Calculated properties

* ThNi2 (space group Cmmm), (101) surface, no spin: r²SCAN work function 3.32 eV
* hexagonal GaPtMn, (11$\bar{2}$4) surface: r²SCAN work function 4.39 eV
* IrNi$_{5}$ (space group C2/m, No. 12), (100) surface: r²SCAN work function 4.48 eV
* Fe$_{4}$NdB$_{4}$ (space group P4$_{2}$/n, No. 86), (100) surface: r²SCAN work function 2.90 eV
* Au$_{7}$NaRb$_{2}$ (space group Cmmm, No. 65), (010) surface: r²SCAN work function 3.50 eV
* Ti$_{6}$C$_{5}$ (space group C2/m, No. 12), (131) surface: r²SCAN work function 3.95 eV
* Ni$_{2}$GdP$_{2}$ (space group I4/mmm, No. 139), (116) surface: r²SCAN work function 3.74 eV
* Mg2Ni2H5 (space group P4/mmm), (001) surface, no spin: PBEsol work function 3.47 eV
* Mo2MnB2 (space group P4/mbm), (210) surface: r²SCAN work function 4.56 eV
* Pd5P (space group C2/m), (20-3) surface: r²SCAN work function 4.98 eV
* Hf$_{5}$Te$_{4}$ (space group I4/m, No. 87), (210) surface: r2SCAN+rVV10 work function 3.45 eV
* Ti$_{5}$S$_{4}$ (space group I4/m, No. 87), (210) surface: r²SCAN work function 3.40 eV
* Zr$_{4}$YN$_{4}$ (space group C2/m, No. 12), (101) surface: r²SCAN work function 2.76 eV
* B2 AlTi (space group Pm$\bar{3}$m, No. 221), (211) surface: r²SCAN work function 3.75 eV
* TiAl2 (space group I41/amd), (116) surface: r²SCAN work function 4.49 eV
* Cu3AsSe4 (space group Pmn21), (110) surface: r²SCAN work function 5.51 eV
* Ga$_{6}$NiCe (space group P4/mmm, No. 123), (102) surface: r²SCAN work function 4.36 eV
* LaAu (space group Pnma), (001) surface: r²SCAN work function 2.84 eV
* Al$_{2}$ZnAu$_{7}$ (space group I4/mmm, No. 139), (316) surface: r²SCAN work function 4.69 eV
* TlNbTi$_{2}$ (space group Cmcm, No. 63), (110) surface: r²SCAN work function 4.18 eV
* Ag$_{2}$SrGe$_{2}$ (space group I4/mmm, No. 139), (110) surface: r²SCAN work function 3.75 eV
* L12 NiFe$_{3}$, (221) surface: r²SCAN work function 4.40 eV
* RuLa$_{2}$ (space group Pnma, No. 62), (010) surface: r²SCAN work function 2.70 eV
* Ga$_{2}$ZnSc$_{3}$ (space group P$\bar{3}$m1, No. 164), (0001) surface: r²SCAN work function 3.90 eV
* LaMg2Bi2 (space group P-3m1), (10-12) surface: r²SCAN work function 3.57 eV
* IrNi$_{4}$ (space group I4/m, No. 87), (110) surface: r²SCAN work function 4.36 eV
* TaMn2Pt9 (space group P4/mmm), (113) surface: r²SCAN work function 5.17 eV
* Chevrel phase Mo$_{6}$CeS$_{8}$, (01$\bar{1}$2) surface: r2SCAN+rVV10 work function 5.12 eV
* orthorhombic Fe$_{3}$B, (110) surface: r²SCAN work function 4.61 eV
* RhNi$_{2}$P (space group I$\bar{4}$, No. 82), (001) surface: r²SCAN work function 4.98 eV
* Ga$_{4}$Eu (space group I4/mmm, No. 139), (112) surface: r²SCAN work function 3.92 eV
* Dy2PdGe (space group P21/m), (012) surface: r²SCAN work function 3.63 eV